Simulation summary

We ran HSE06 on CsTaP2O8 [C2/m] and found that its calculated maximum gap around the Fermi energy is 5.111 eV and its calculated electronic gap between occupied and empty levels is 5.111 eV.
We ran PBEsol on AgCu2Al4 [No. 166] and found that its density of electronic states g(E) within roughly 0.4 eV on either side of the Fermi level is 0.296 states/eV per atom.